First-principles data

Calculations on MnNi3Co2 (Amm2) with PBEsol yield a density of 9.201 g/cc, an average nearest-neighbor distance ⟨dNN⟩ of 2.431 Å, a lattice parameter a of 4.007 Å, a b of 2.431 Å, a length of lattice vector c of 12.93 Å and a ⟨dNN⟩ (Ni site, 8-fold coordination) of 2.449 Å.

Calculations on Al2Ga6P2Sb5As (Cm) with r²SCAN yield a density of 4.883 g/cc, an average nearest-neighbor distance ⟨dNN⟩ of 2.481 Å, a lattice parameter a of 13.75 Å, a b of 8.337 Å, a length of lattice vector c of 9.974 Å and a ∠(a, c) of the conventional cell of 133.6 deg.

Calculations on Pb3P4 (P-43m) with r²SCAN yield a density of 6.403 g/cc, an average nearest-neighbor distance ⟨dNN⟩ of 2.645 Å, a lattice parameter a of 5.782 Å and a ⟨dNN⟩ (Pb site, 4-fold coordination) of 2.645 Å.

Calculations on Pb2GeZnTe4 (Cmmm) with r²SCAN yield a density of 7.147 g/cc, an average nearest-neighbor distance ⟨dNN⟩ of 2.959 Å, a lattice parameter a of 8.960 Å, a b of 12.33 Å, a length of lattice vector c of 4.470 Å and a ⟨dNN⟩ (Zn site, 6-fold coordination) of 3.093 Å.

With r²SCAN, we obtain for LaBiFe2O6 (Pmn21) a density of 7.566 g/cc, an average nearest-neighbor distance ⟨dNN⟩ of 2.089 Å, a lattice parameter a of 7.860 Å, a b of 5.646 Å, a length of lattice vector c of 5.495 Å and a ⟨dNN⟩ (Fe site, 6-fold coordination) of 2.034 Å.

With r²SCAN, we obtain for IrNi2Si6 (I4/mmm) a density of 6.433 g/cc, an average nearest-neighbor distance ⟨dNN⟩ of 2.353 Å, a lattice parameter a of 3.871 Å, a length of lattice vector c of 16.47 Å and a ⟨dNN⟩ (Ir site, 8-fold coordination) of 2.437 Å.

With r²SCAN, we obtain for Nb3MoC4 (I4/mmm) a density of 7.961 g/cc, an average nearest-neighbor distance ⟨dNN⟩ of 2.223 Å, a lattice parameter a of 4.451 Å, a length of lattice vector c of 8.901 Å and a ⟨dNN⟩ (Nb site, 6-fold coordination) of 2.225 Å.

Calculations on Ba4YSbSe8 (Cmmm) with r²SCAN yield a density of 5.016 g/cc, an average nearest-neighbor distance ⟨dNN⟩ of 2.807 Å, a lattice parameter a of 7.468 Å, a b of 16.49 Å, a length of lattice vector c of 7.481 Å and an average distance from the Se site to its first coordination shell of 2.739 Å.

Calculations on C16H48Ge4Tl2P2 (P-1) with HSE06+D3 yield a density of 2.210 g/cc, an average nearest-neighbor distance ⟨dNN⟩ of 1.202 Å, a lattice parameter a of 9.204 Å, a b of 9.420 Å, a length of lattice vector c of 9.697 Å and a ⟨dNN⟩ (Tl site, 2-fold coordination) of 2.209 Å.

With rVV10, we obtain for C50H56F4N4O2 (P-1) a density of 1.333 g/cc, an average nearest-neighbor distance ⟨dNN⟩ of 1.158 Å, a lattice parameter a of 6.915 Å, a b of 7.574 Å, a length of lattice vector c of 20.48 Å and a ⟨dNN⟩ (O site, 2-fold coordination) of 1.391 Å.

With r2SCAN+D3(BJ), we obtain for Cu2TiCl6 (R3) a density of 3.338 g/cc, an average nearest-neighbor distance ⟨dNN⟩ of 2.226 Å, a lattice parameter a of 6.229 Å, a length of lattice vector c of 17.22 Å and a ⟨dNN⟩ (Ti site, 6-fold coordination) of 2.365 Å.

Calculations on Bi2In2Sb2S9 (C2/m) with r2SCAN+D3(BJ) yield a density of 5.368 g/cc, an average nearest-neighbor distance ⟨dNN⟩ of 2.625 Å, a lattice parameter a of 20.27 Å, a b of 3.867 Å, a length of lattice vector c of 9.535 Å and a ∠(a, c) of the conventional cell of 102.5 deg.